Calculated properties

crystal  space group  theory  density [g/cm³]  mean distance to the nearest neighbour [Å]  lattice constant a [Å]  lattice constant c [Å]  mean distance from the Mg site to its 2 nearest neighbours [Å]
Mg2PAt  I-42d  r²SCAN  3.818  2.612  6.380  12.38  2.451